DFT results

At the DFT-PBEsol level, the point defect Zn_i in wurtzite gallium nitride [P63mc, No. 186] (charge +2) shows a Zn-N bond length (3 nearest N atoms) of 1.99 Å, a stretching force constant between zinc and each of its 3 nearest nitrogen atoms of 7.0 eV/Å², a Zn-Ga bond length (3 nearest Ga atoms) of 2.37 Å, a stretching force constant between zinc and each of its 3 nearest gallium atoms of 7.5 eV/Å², a distance from Zn to each of its 4th through 6th closest Ga neighbors of 2.51 Å and a Zn–Ga stretching force constant for the 4th to 6th nearest Ga atoms of 5.5 eV/Å².